Simulation summary

1. K2SrZn2Se3S (P-1): PBEsol (remark: doubtful: it relaxed to a cell whose proportions differ from the given one's by over 8%) mean electron effective mass 0.22 electron masses
2. RbBrCl2 (R-3m): rSCAN mean electron effective mass 1.08 electron masses